First-principles data

| compound | symmetry | case | method | result |
|---|---|---|---|---|
| BiLa3O4Se3 | Amm2, #38 | valence-band holes | HSE06+SOC | thermopower S with 1e+18 carriers/cm³ at room temperature 646 uV/K; thermopower S with 1e+19 carriers/cm³ at room temperature 449 uV/K; thermopower S with 1e+20 carriers/cm³ at room temperature 263 uV/K; thermopower S with 1e+21 carriers/cm³ at room temperature 95 uV/K |
| HoAsO4 | I41/amd | at 600 K | r²SCAN | 3rd-order/2nd-order force ratio in percent for thermal displacements with classical statistics 20; four-phonon share of heat-carrying phonon scattering in per cent 9; Wigner coherence term as a percentage of total κL 8 |